Q: What does PBEsol give for Ca3In2Ge (space group No. 65) (remark: without LO-TO splitting)?
A: The maximum zone-center phonon frequency (no LO-TO splitting) is 200 cm⁻¹.

Q: What does rev-vdW-DF2 give for antiperovskite Ca3SnO (ε_biax = -0.75% in the (111) plane) (remark: without LO-TO splitting)?
A: The maximum zone-center phonon frequency (no LO-TO splitting) is 337 cm⁻¹.